DFT results

According to RPA+ on HSE06's orbitals, interstitial Ti diffusion in zinc blende indium phosphide (4+ charge state) has an E<sub>mig</sub> for diffusion in three dimensions of 2.22 eV.
According to r2SCAN+rVV10 with HSE06 band edges, interstitial Se in MgZnSe2 (Pmn21) has a zero-phonon line energy E<sub>ZPL</sub> for capture of an electron by the defect with charge +1 of 2.52 eV, a Franck–Condon relaxation energy on electron trapping by the +1 charge state of 0.44 eV, an emission peak energy for radiative electron capture in charge state +1 of 2.08 eV and an emission FWHM at 300 K for electron capture in charge state +1 of 0.36 eV.
According to r2SCAN with HSE06 band edges, Se vacancy in Cu3NbSe2S2 (Cmm2) has a charge-state transition level (0/+1) referenced to the VBM of 1.06 eV, a charge-state transition level (0/+1) under the CBM of 1.25 eV, a charge-state transition level (−1/0) referenced to the VBM of 2.05 eV and a charge-state transition level (−1/0) under the CBM of 0.27 eV.
According to r2SCAN meta-GGA, a hole trapped by its own lattice distortion in α-sodium antimony disulfide (remark: no self-trapped carrier was found) has a polaron self-trapping energy of 0.00 eV.
At the r2SCAN+U level, the CrMoF<sub>6</sub>(01-12) surface (R-3) (terminated by F over 2 F) shows a theoretical surface band gap of 2.90 eV.
At the r2SCAN meta-GGA level, the (100) surface of Ba2IrCuAl4 (Amm2) (ending in Al over BaCu) shows a workfunction of 3.42 eV.
At the HSE06 hybrid DFT level, V<sub>O</sub> in Sr<sub>2</sub>InNbO<sub>6</sub> (P2<sub>1</sub>/c) (site multiplicity 4, Wyckoff letter e, coordinates 0.26 0.73 0.46) (remark: further charges may be stable) shows a charge-state transition level (0/+2) referenced to the VBM of 3.20 eV, a charge-state transition level (0/+2) under the CBM of 2.07 eV, a charge-state transition level (−1/0) referenced to the VBM of 4.38 eV and a charge-state transition level (−1/0) under the CBM of 0.90 eV.
At the r2SCAN meta-GGA level, the PbZr<sub>3</sub>O<sub>8</sub>(114) surface (I-42m) (terminated by O (out of 3 O) over O, half a plane of O and 2 Zr, from the bulk band edges) shows an ionization potential (IP) of 7.84 eV.
According to r2SCAN meta-GGA, the (10-11) surface of CeNi2Al3 (P6/mmm) (ending in half a plane of Al over Ni) has a Δz of surface Al (positive away from the slab center) of -0.06 angstrom.
According to r2SCAN with HSE06 band edges, O<sub>F</sub> in KBOF<sub>2</sub> (P2<sub>1</sub>/c) (Wyckoff site 4e at 0.42, 0.17, 0.68, growth conditions giving the lowest defect formation energy) (remark: further charges may be stable) has an energy of defect formation with the Fermi level at the gap centre of 0.74 eV.
At the HSE06 hybrid DFT level, V<sub>Al</sub>–V<sub>N</sub> in 2H-aluminum nitride (remark: at or just beyond a band edge in HSE06) shows a charge-state transition level (−3/−2) referenced to the VBM of 5.89 eV and a charge-state transition level (−3/−2) under the CBM of -0.29 eV.
According to r2SCAN meta-GGA, the (10-1) surface of LSO (LSO) (terminated by O over O and Lu) has a position of filled surface states above the valence band edge of 0.33 eV, an energy of the lowest unoccupied surface state below the CBM of 0.11 eV and a direction-averaged surface stress (tensile positive) of 0.8 N/m.
At the r2SCAN+U on a learned potential's paths level, O vacancy diffusion in Sr<sub>2</sub>FeTaO<sub>6</sub> (P2<sub>1</sub>/c) (ion charge: -2, path: the easiest) shows a diffusion barrier of 0.85 eV.
At the r2SCAN with HSE06 band edges level, V<sub>Zr</sub> in orthorhombic strontium zirconate (Pnma) (growth conditions giving the lowest defect formation energy) shows an energy of formation for net charge +4 with the electron chemical potential at the VBM of 1.01 eV, an energy of formation for net charge +3 with the electron chemical potential at the VBM of 2.27 eV, an energy of formation for net charge +1 with the electron chemical potential at the VBM of 5.15 eV, an energy of formation for net charge 0 with the electron chemical potential at the VBM of 6.51 eV, an energy of formation for net charge -1 with the electron chemical potential at the VBM of 8.42 eV and an energy of formation for net charge -2 with the electron chemical potential at the VBM of 10.38 eV.
According to r2SCAN meta-GGA, Ba3Ta4O12 (Im-3m) has an average volume per atom of 13.9 Å^3/atom.
At the PBE0 level, B<sub>Si</sub>–V<sub>O</sub> in sinoite (disilicon dinitride oxide) shows a pair binding energy (B<sub>Si</sub>′ + V<sub>O</sub><sup>••</sup> → (B<sub>Si</sub>–V<sub>O</sub>)<sup>•</sup>, energy released on pairing) of 4.21 eV, a pair binding energy (B<sub>Si</sub><sup>×</sup> + V<sub>O</sub><sup>×</sup> → (B<sub>Si</sub>–V<sub>O</sub>)<sup>×</sup>, energy released on pairing) of 2.97 eV and a pair binding energy (B<sub>Si</sub>′ + V<sub>O</sub><sup>×</sup> → (B<sub>Si</sub>–V<sub>O</sub>)′, energy released on pairing) of 0.14 eV.
At the r2SCAN with HSE06 band edges level, V<sub>O</sub> in NdBi<sub>2</sub>O<sub>4</sub>Br (P4/mmm) (growth conditions giving the lowest defect formation energy) (remark: further charges may be stable) shows an energy of defect formation with the Fermi level at the gap centre of -0.81 eV.
According to r2SCAN+rVV10, V<sub>Ta</sub><sup>×</sup> in 3R-tantalum diselenide (Ta-rich) has an E<sub>f</sub> (unrelaxed) of 5.10 eV and a net moment change of 5 Bohr magnetons.
According to r2SCAN+rVV10 with HSE06 band edges, Mo<sub>i</sub> in galena (lead sulfide) (Fm-3m) (remark: further charges may be stable) has a zero-phonon line (ZPL) for hole capture at q = +3 of 0.47 eV, a reorganization energy for hole capture by the q = +3 defect of 0.34 eV, an average phonon energy for hole capture in charge state +3 of 24 meV, a S (Huang–Rhys, lower bound) for h⁺ capture at q = +3 of 14.4 and a ΔE<sub>b</sub> (classical, nonradiative hole capture, q = +3) of 0.01 eV.
At the r2SCAN+rVV10 level, C6H4CuN6O4 (C2/m) shows a single-layer thickness (outermost atoms, center to center) of 11.18 angstrom, a repeat distance per layer in the bulk of 8.94 angstrom and a closest interlayer contact distance of 2.45 angstrom.
At the r2SCAN meta-GGA level, YRu<sub>2</sub>P<sub>2</sub> (I4/mmm) shows an average volume per atom of 15.6 Å^3/atom.
According to r2SCAN meta-GGA, silicon dissolved at low concentration in YMoC<sub>2</sub> (Pnma) (remark: it replaces C; with a chemical potential of 0.0 eV for the replaced atom) has a solution energy E<sub>sol</sub> (elemental solute reference) of 1.58 eV.
According to r2SCAN meta-GGA, a single As ↔ Cu site swap in famatinite-type Cu<sub>3</sub>AsSe<sub>4</sub> (charge: 0) has an energy required to interchange two atoms on nearby lattice sites of 1.18 eV.
At the r2SCAN with HSE06 band edges level, V<sub>Ba</sub> in BaGeTeO<sub>6</sub> (P312) shows a zero-phonon line energy E<sub>ZPL</sub> for capture of an electron by the defect with charge -1 of 3.08 eV, a Franck–Condon relaxation energy on electron trapping by the -1 charge state of 1.70 eV, a mean energy of the phonons coupled to electron capture by a center of charge -1 of 64 meV, a lower limit of the Huang-Rhys parameter for electron capture at q = -1 of 26.6, a classical activation energy for non-radiative electron capture by a centre of charge -1 of 0.28 eV and an emission peak energy for radiative electron capture in charge state -1 of 1.38 eV.
According to r2SCAN meta-GGA, a random solid solution of V<sub>0.5</sub>Nb<sub>0.5</sub>B<sub>2</sub> (P6/mmm) has a ΔE<sub>f</sub> of -0.73 eV per atom.
At the r2SCAN with HSE06 band edges level, O<sub>As</sub> in Zn<sub>2</sub>Sn<sub>2</sub>As<sub>3</sub>N (C2) (2a site (0, 0.73, 0), in equilibrium with the host's decomposition products) shows an energy of formation for net charge +1 with the electron chemical potential at the VBM of 0.81 eV and an energy of formation for net charge 0 with the electron chemical potential at the VBM of 1.08 eV.
According to HSE06 hybrid DFT, B<sub>C</sub>–V<sub>C</sub> in cubic diamond (carbon) has a charge-state transition level (0/+1) referenced to the VBM of 0.87 eV, a charge-state transition level (0/+1) under the CBM of 4.43 eV, a charge-state transition level (−1/0) referenced to the VBM of 1.83 eV, a charge-state transition level (−1/0) under the CBM of 3.47 eV, a charge-state transition level (−2/−1) referenced to the VBM of 4.31 eV and a charge-state transition level (−2/−1) under the CBM of 1.00 eV.
According to r2SCAN meta-GGA, the (20-1) surface of Sr2ScIrO6 (C2/m) (ending in 2 O over Sr) has a workfunction of 4.49 eV.
According to HSE06 hybrid DFT, C<sub>13</sub>H<sub>12</sub>Br<sub>2</sub>N<sub>4</sub>OPb (P-1) has a theoretical bandgap in the monolayer limit of 2.83 eV.
At the r2SCAN meta-GGA level, the (110) surface of CuAlSeS (Cc) (ending in Cu over Se, from the bulk band edges) shows an electron affinity (EA) of 3.37 eV.
At the r2SCAN meta-GGA level, the (001) surface of Co3Sn2 (Pnma) (ending in Sn over 3 Co) shows a Δz of surface Sn (positive away from the slab center) of 0.13 angstrom.
According to HSE06 hybrid DFT, V<sub>Si</sub>–O<sub>i</sub> in beta-silicon nitride (remark: the host may rearrange around v_Si–O_i(-6); v_Si–O_i(-6) may not be converged; v_Si–O_i can rearrange into a lower defect) has a μ<sub>spin</sub>(q = -6) of 0 Bohr magnetons.